Simulation summary

Task: estimate the r2SCAN+U result for NaVO2 (space group C2/m, monoclinic).
Answer: density of states effective mass for electrons 3.2 m₀, conduction band effective density of states Nc at 300 K 1.4e+20 per cm³, energy distance to the next-lowest conduction band with the same spin orientation 1.11 eV, effective mass of holes 3.1 m₀, valence band DOS mass 6.7 m₀ and valence band effective density of states Nv at 300 K 4.4e+20 per cm³

Task: estimate the r2SCAN+U result for Ti8O13 (space group R-3, rhombohedral).
Answer: density of states effective mass for electrons 17 m₀, conduction band effective density of states Nc at 300 K 1.7e+21 per cm³, energy distance to the next-lowest conduction band with the same spin orientation 0.00 eV, effective mass of holes 41 m₀, valence band DOS mass 20 m₀ and valence band effective density of states Nv at 300 K 2.2e+21 per cm³

Task: estimate the r2SCAN+rVV10 result for CeHBr2 (space group P63/mmc).
Answer: density of states effective mass for electrons 39 m₀, conduction band effective density of states Nc at 300 K 6.2e+21 per cm³, energy distance to the next-lowest conduction band with the same spin orientation 0.00 eV, effective mass of holes 49 m₀, valence band DOS mass 18 m₀ and valence band effective density of states Nv at 300 K 1.9e+21 per cm³

Task: estimate the r2SCAN+U result for Fe6O7F5 (space group C2, monoclinic).
Answer: density of states effective mass for electrons 2.5 m₀, conduction band effective density of states Nc at 300 K 1e+20 per cm³, energy distance to the next-lowest conduction band with the same spin orientation 1.40 eV, exchange splitting between the conduction band minima of the two spin channels 1.21 eV, effective mass of holes 1.6 m₀ and valence band DOS mass 1.8 m₀